Calculated properties

Calculations on WSeS in P-3m1 (+2.4% uniaxial strain along [1-100]) with r2SCAN yield a directional harmonic mean hole mass ⟨1/m_h*⟩⁻¹ of 0.662 m_0.
With GFN1-xTB (tight binding), we obtain for trigonal ordered WS₁.₂₅Se₀.₇₅ in P3m1, #156 (under biaxial strain of -3% in the (0001) plane, other dimensions fixed) (remark: doubtful) a directional harmonic mean hole mass ⟨1/m_h*⟩⁻¹ of 0.862 m_0.
Calculations on trigonal K₃Cl₂Br in P3̄m1, #164 with PBE yield a directional harmonic mean hole mass ⟨1/m_h*⟩⁻¹ of 1.409 m_0.
Calculations on GaAlAsP in Pm (-4.5% uniaxial strain along [010], other dimensions held) with GLLB-SC yield a directional harmonic mean hole mass ⟨1/m_h*⟩⁻¹ of 0.266 m_0.
With PBE, we obtain for BaPbOS in R3m (+2% uniaxial strain along [0001]) (remark: doubtful) a directional harmonic mean hole mass ⟨1/m_h*⟩⁻¹ of 1.123 m_0.
With PBE, we obtain for rhombohedral Cs₂In₂Br₃F₃ in R3m, #160 (+2.4% equibiaxial strain in (0001)) a directional harmonic mean hole mass ⟨1/m_h*⟩⁻¹ of 1.293 m_0.
With GLLB-SC, we obtain for monoclinic SnSi₅Ge₆ in Pm, #6 (+1.6% uniaxial deformation along [100], cell otherwise fixed) a directional harmonic mean hole mass ⟨1/m_h*⟩⁻¹ of 0.135 m_0.
With PBEsol, we obtain for orthorhombic lead titanium tin oxide Pb₂TiSnO₆ in Pmm2, #25 (lattice parameters set to Pb₂ZrSnO₆ values) a directional harmonic mean hole mass ⟨1/m_h*⟩⁻¹ of 0.826 m_0.
With PBE, we obtain for monoclinic lithium silver fluoride Li₄AgF₅ in C2/m, #12 (+1.5% equibiaxial strain in (001)) (remark: doubtful) a directional harmonic mean hole mass ⟨1/m_h*⟩⁻¹ of 8.486 m_0.
With r2SCAN, we obtain for monoclinic ordered Sn₀.₂₅Ge₀.₇₅Se in Pm, #6 a directional harmonic mean hole mass ⟨1/m_h*⟩⁻¹ of 0.357 m_0.
Calculations on CdZn2Te3 in P3m1 with PBE+D3 yield a directional harmonic mean hole mass ⟨1/m_h*⟩⁻¹ of 0.180 m_0.
With r2SCAN+rVV10, we obtain for tetragonal ordered CaSn₀.₅Ge₀.₅F₄ in P4mm, #99 (remark: doubtful) a directional harmonic mean hole mass ⟨1/m_h*⟩⁻¹ of 2.540 m_0.
With GLLB-SC, we obtain for monoclinic ordered Cd₀.₇₅Zn₀.₂₅S₀.₇₅Se₀.₂₅ in Pm, #6 a directional harmonic mean hole mass ⟨1/m_h*⟩⁻¹ of 0.384 m_0.
With PBE, we obtain for rhombohedral yttrium zinc gallium oxide YZnGaO₄ in R3m, #160 (+1.6% equibiaxial strain in (101̄0)) (remark: doubtful) a directional harmonic mean hole mass ⟨1/m_h*⟩⁻¹ of 1.680 m_0.
Calculations on trigonal ordered ZnSe₀.₅Te₀.₅ in P3m1, #156 with PBE yield a directional harmonic mean hole mass ⟨1/m_h*⟩⁻¹ of 0.228 m_0.
Calculations on trigonal barium zirconium titanium oxide Ba₃ZrTi₂O₉ in P3̄m1, #164 ([0001], [11̄00] shear strain component = +3%) with PBEsol (remark: doubtful) yield a directional harmonic mean hole mass ⟨1/m_h*⟩⁻¹ of 1.177 m_0.
With revPBE, we obtain for rhombohedral lanthanum scandium indium nitride LaSc₂In₂N₅ in R3m, #160 (lattice parameters set to YSc₂In₂N₅ values) a directional harmonic mean hole mass ⟨1/m_h*⟩⁻¹ of 0.605 m_0.
Calculations on rhombohedral ordered Mg₀.₇₅Zn₀.₂₅O in R3̄m, #166 (under biaxial strain of -3% in the (0001) plane, other dimensions fixed) with PBE yield a directional harmonic mean hole mass ⟨1/m_h*⟩⁻¹ of 1.111 m_0, an elastic strain energy of 23.62 meV per atom and a ⟨σ_∥⟩ (tension positive) of -13.52 GPa.
Calculations on rock-salt calcium selenide (uniaxial strain ∥ [110]: -0.75%) with PBEsol yield a directional harmonic mean hole mass ⟨1/m_h*⟩⁻¹ of 0.376 m_0, an elastic strain energy of 0.364 meV per atom and a uniaxial stress (+ tensile, − compressive) of -0.586 GPa.
With TPSS, we obtain for GeSi6 in R3m a directional harmonic mean hole mass ⟨1/m_h*⟩⁻¹ of 0.223 m_0.
Calculations on rhombohedral barium titanate (+3% equibiaxial strain in (0001)) with GLLB-SC (remark: doubtful: the result may have an error that comes from the set-up or the analysis) yield a directional harmonic mean hole mass ⟨1/m_h*⟩⁻¹ of 1.790 m_0.
With vdW-DF-C09, we obtain for trigonal ordered MgS₀.₅Se₀.₅ in P3m1, #156 a directional harmonic mean hole mass ⟨1/m_h*⟩⁻¹ of 0.794 m_0.
Calculations on triclinic ordered Hf₀.₇₅Zr₀.₂₅O₂ in P1, #1 (under biaxial strain of +1.5% in the (001) plane, other dimensions fixed) with r2SCAN yield a directional harmonic mean hole mass ⟨1/m_h*⟩⁻¹ of 1.834 m_0, an elastic strain energy of 8.238 meV per atom and a ⟨σ_∥⟩ (tension positive) of 8.130 GPa.
With r2SCAN, we obtain for rhombohedral zinc metastannate in R32, #155 a directional harmonic mean hole mass ⟨1/m_h*⟩⁻¹ of 1.696 m_0, a Hill-averaged shear modulus G_H of 61.09 GPa, a modulus of elasticity (Hill average) of 164.6 GPa, an elastic constant C11 of 288.6 GPa and an elastic constant C12 of 159.5 GPa.
With PBEsol, we obtain for trigonal magnesium nickel oxide MgNi₂O₃ in P3̄m1, #164 (-2% equibiaxial strain in (0001)) (remark: doubtful: the gap is so narrow that the bands may be inverted) a directional harmonic mean hole mass ⟨1/m_h*⟩⁻¹ of 1.273 m_0.
With MS2, we obtain for trigonal CdZn₅S₄Se₂ in P3m1, #156 a directional harmonic mean hole mass ⟨1/m_h*⟩⁻¹ of 0.396 m_0.
Calculations on orthorhombic HfZrO₃Te in Pmm2, #25 with PBE (remark: doubtful: it relaxed to a cell whose proportions differ from the given one's by over 8%) yield a directional harmonic mean hole mass ⟨1/m_h*⟩⁻¹ of 2.125 m_0.
Calculations on rhombohedral InSbSe₃ in R3m, #160 (-0.75% equibiaxial strain in (0001)) with PBEsol+D3 yield a directional harmonic mean hole mass ⟨1/m_h*⟩⁻¹ of 0.279 m_0, an elastic strain energy of 0.894 meV per atom and a ⟨σ_∥⟩ (tension positive) of -0.707 GPa.
Calculations on a 2D sheet of AlIn₄GaTe₃Se₃ (biaxial strain ε_∥ = -1.5%) with PBE yield a directional harmonic mean hole mass ⟨1/m_h*⟩⁻¹ of 3.002 m_0, an elastic strain energy of 3.511 meV per atom and an average in-plane stress (tensile positive) of -1.031 N/m.
With PBEsol, we obtain for GeSi5N8 in Pm (+1.5% biaxial strain in the (001) plane) a directional harmonic mean hole mass ⟨1/m_h*⟩⁻¹ of 1.043 m_0, an elastic strain energy of 6.421 meV per atom and a ⟨σ_∥⟩ (tension positive) of 6.351 GPa.
Calculations on trigonal gallium scandium aluminum nitride Ga₃ScAl₂N₆ in P31m, #157 (-0.5% equibiaxial strain in (0001)) with SCAN yield a directional harmonic mean hole mass ⟨1/m_h*⟩⁻¹ of 2.194 m_0.
With LDA, we obtain for trigonal selenium in P3₁21, #152 a directional harmonic mean hole mass ⟨1/m_h*⟩⁻¹ of 0.225 m_0. In experiments on it, the hole mass is 1.4 m_e (trigonal, density-of-states).